First-principles data

Calculations on gold-197 Mössbauer spectra of AuNb2Ta (Cmmm) with DFT (r2SCAN) yield a gold quadrupole splitting Δ of -1.99 mm/s, a main component Vzz of the EFG tensor at Au of -17.4 ×10²¹ V/m² and an EFG asymmetry parameter η at the Au site of 0.69. Calculations on AlMnSi (Pnma) with HSE06 + SOC yield a ratio of a-axis electrical conductivity to relaxation time at 900 K without doping of 9.9e-05 ×10¹⁸ per Ω m s, a σb/τ (undoped, 900 K) of 0.00014 ×10¹⁸ per Ω m s and a σcc/τ at zero doping and T = 900 K of 7.8e-05 ×10¹⁸ per Ω m s.